{"compound": "diamond cubic Si", "space_group": "Fd-3m", "system": "Te on Si's site next to Te on Si's site, net spin 1 μB at charge +1 and 0 μB at charge 0", "method": "r²SCAN", "remark": "depends on the cell's size; this method missed its lab check", "E(+/0) - E_VBM [eV]": 0.71, "E_CBM - E(+/0) [eV]": 0.06}
{"compound": "ferroelectric LiNbO3", "space_group": "R3c", "system": "Au on Li's site", "method": "HSE", "remark": "spin-orbit coupling matters here, and is left out; less sure for a partly filled d or f shell; the host's gap is unsure", "E(4+/2+) - E_VBM [eV]": 1.90, "E_CBM - E(4+/2+) [eV]": 3.23, "E(2+/0) - E_VBM [eV]": 2.43, "E_CBM - E(2+/0) [eV]": 2.70}
{"compound": "cubic gallium monoarsenide", "system": "pair made of a silicon substitutional on gallium and a nitrogen substitutional on arsenic (SiGa–NAs), global-minimum configuration found for each charge state", "method": "r²SCAN", "remark": "the pair may not be bound", "E(+/−) - E_VBM [eV]": 0.92, "rate of change with pressure of E_T − E_V for the (+1/-1) level [meV/GPa]": 21, "∂(E_CBM − ε(+1/-1))/∂P [meV/GPa]": 89}
{"compound": "cubic lanthanum sesquioxide", "space_group": "Ia-3, cubic", "system": "interstitial titanium (Ti_i)", "method": "r2SCAN with HSE06 band edges", "remark": "a lower state may be missing; less sure for a partly filled d or f shell; r2SCAN misplaces the host's 4f levels; the host's gap may be too narrow", "E(3+/2+) - E_VBM [eV]": 3.38, "E_CBM - E(3+/2+) [eV]": 1.54, "E(2+/+) - E_VBM [eV]": 3.77, "E_CBM - E(2+/+) [eV]": 1.16, "E(+/0) - E_VBM [eV]": 4.36, "E_CBM - E(+/0) [eV]": 0.56}
{"compound": "zinc-blende cadmium(II) telluride", "space_group": "F-43m, cubic", "system": "vacancy on the cadmium sublattice (VCd), M_tot = 0 μ_B at q = 0, M_tot = 1 μ_B at q = -1", "method": "HISS", "remark": "one charge is never the lowest (negative U); this method missed its lab check", "E(0/−) - E_VBM [eV]": 0.77, "E_CBM - E(0/−) [eV]": 1.08}
{"compound": "wurtzite zinc monoxide", "system": "ruthenium substitutional on zinc (RuZn), μ_tot(q = +2) = 0 μB, μ_tot(q = +1) = 1 μB, q = +1 in a metastable atomic configuration", "method": "DD-r2SCAN", "E(2+/+) - E_VBM [eV]": 2.03, "E_CBM - E(2+/+) [eV]": 1.32}
{"compound": "excess Sc atom in non-crystalline Si2N2O", "system": "average of the lowest-energy sites of the cells", "method": "r2SCAN+rVV10 on r2SCAN geometries", "remark": "not checked against measurements; a learned potential made the glass; the guest binds to a flaw of the glass in some cells", "E(3+/+) - E_VBM [eV]": 0.52}
{"compound": "zinc-blende Si0.5Ge0.5", "system": "copper substitutional on silicon (CuSi), chemically ordered alloy, total spin moment of 0 μ_B in the -1 charge state and 1 μ_B in the -2 charge state", "method": "HISS", "remark": "the spin is unsure; this method missed its lab check", "E(−/2−) - E_VBM [eV]": 0.82, "E_CBM - E(−/2−) [eV]": 0.53}
{"compound": "YAl3N4", "space_group": "Cm, monoclinic", "system": "platinum substitutional on aluminum (PtAl), atomically ordered alloy, substitution at the 2a Wyckoff site, 4 neighbouring N atoms, average site–N distance 1.95 Å", "method": "HSE", "remark": "spin-orbit coupling matters here, and is left out; less sure for a partly filled d or f shell; the host's gap may be too narrow", "E(3+/2+) - E_VBM [eV]": 0.49, "E_CBM - E(3+/2+) [eV]": 3.24, "E(0/−) - E_VBM [eV]": 1.82, "E_CBM - E(0/−) [eV]": 1.91}
{"compound": "zinc-blende ZnTe", "system": "cobalt substitutional on zinc (CoZn), M_tot = 3 μ_B at q = 0, M_tot = 2 μ_B at q = -1", "method": "HSE", "E(0/−) - E_VBM [eV]": 1.60, "E_CBM - E(0/−) [eV]": 0.65}
{"compound": "HfSiO4", "space_group": "I41/amd", "system": "Re on Hf's site", "method": "DD-RSH-CAM", "remark": "spin-orbit coupling matters here, and is left out; less sure for a partly filled d or f shell; a charge may not be stable", "E(−/2−) - E_VBM [eV]": 7.75, "E_CBM - E(−/2−) [eV]": 1.15}
{"compound": "CaF2", "space_group": "Fm-3m", "system": "Be on Ca's site", "method": "DD-RSH-CAM", "remark": "a charge may not be stable; the host's gap may be too wide", "E(2−/3−) - E_VBM [eV]": 12.92, "E_CBM - E(2−/3−) [eV]": 0.42, "E(3−/4−) - E_VBM [eV]": 12.95, "E_CBM - E(3−/4−) [eV]": 0.39}